Calculated properties

Si–Si backbond cleavage by aqueous HF2⁻ at Si(OH)-Si in the H-terminated Si9 dimer cluster model of Si(100), 3 extra explicit H2O, [etchant] = 1 M, associative pathway | r²SCAN-D4/SMD//B3LYP-D4 (remark: this method missed its lab check) | Gibbs energy barrier at 25 °C (largest rise from the reactants or any minimum reached first) 56.8 kJ/mol | log10 of the Eyring rate per bond in s⁻¹ (25 °C, 1 mol/L of etchant) 2.8
reaction [MoO4]²⁻ + C2H5NO2 ⇌ [MoO3(C2H4NO2)(OH)]²⁻ in aqueous solution, ligand, in any protonation state: glycinate | r²SCAN-D4/SMD//B3LYP-D4 with no outer waters (remark: not checked against measurements, and ωB97M-V/SMD's mean absolute error on binding constants is 8.1 log units) | log10 of the equilibrium constant at 25 °C -3.4
the gas-phase dissociative ionization e⁻ + IrMeCl → IrCl⁺ + CH3 + 2 e⁻ | CCSD(T)//ωB97X-D3(BJ) (remark: not checked against measurements; a ground state's spin is unsure) | thermochemical threshold energy at 0 K 11.71 eV
elementary step SiHCl2* + * → SiCl2* + H* on TaSi2(10-12) with Si termination | r²SCAN+rVV10//rev-vdW-DF2 (remark: not checked against measurements) | reaction energy (each species adsorbed separately) -0.12 eV
Cu (111), bare, reaction SiMe3(NHSiMe3) → SiMe3* + NHSiMe3* (SiMe3(NHSiMe3) = hexamethyldisilazane), slab cell with a surface area of 0.88 nm² | RPBE//r²SCAN+rVV10 (remark: not checked against measurements) | reaction energy (from the separated reactants to the adsorbed products) 1.84 eV
gas-phase ligand exchange Pt(CH3)2(cod) + SiH2Cl2 → Pt(CH3)(cod)Cl + SiH2ClCH3, cod: 1,5-cyclooctadiene | ωB97M-V//ωB97X-D3(BJ) (remark: not checked against measurements; part of the path wasn't followed, so the barrier may be higher) | activation enthalpy at 298 K (from separated reactants, singlet path) 110.5 kJ/mol
clean TiN(100), reaction Hf(NMe2)4 → C8H23HfN4* + H* (by C-H scission, on the surface's metal atoms; Hf(NMe2)4 = tetrakis(dimethylamido)hafnium) at a full inhibitor layer of pyridine (bound by pyridine → C5H4N* + ½ H2; 4.5 per nm²), less one molecule per cell,, supercell area 1.78 nm², p_gas = 10 Pa | transition-state theory on optB88-vdW//r²SCAN+rVV10 (remark: not checked against measurements; a higher saddle may lie on the way; its electronic state is in doubt; with estimated vibrations) | Arrhenius activation energy of the reaction from the adsorbed state (250 °C) 2.24 eV | log10 of the rate constant of the reaction from the adsorbed state in s⁻¹ (250 °C) -13.7
clean C54-TiSi2(001) with adsorbed ClF3, coverage 0.64 per nm², reacted: split into Cl (on Ti) and 3 × F (on Ti), 3 Cl-F bonds opened | optB88-vdW (remark: the thin slab distorts; the surface is metastable, as it has a lower form) | shortest bond from adsorbate Cl to surface Ti 2.25 Å